DFT results

We ran r²SCAN on NiMn2N3 in Immm and found that its mean atomic volume is 8.9 Å3/atom.

We ran PBE0, of the electrons alone, at long wavelengths on erbium aluminum garnet (Er3Al5O12) and found that its Δn is 0.000 and its optical refractive index is 1.812. Experiment gives it a refractive index of 1.857 (garnet, at 589 nm).

We ran isotropic Eliashberg theory in r²SCAN on cubic Al3Si in Pm-3m (spin-orbit: if heavy) and found that its r2SCAN-based isotropic Migdal–Eliashberg critical temperature corrected for spin-orbit interaction where applicable is 6.5 K.

When cubic NiBe4Zn in F-43m is calculated with r²SCAN, the room-temperature resistivity is 10.5 uOhm cm.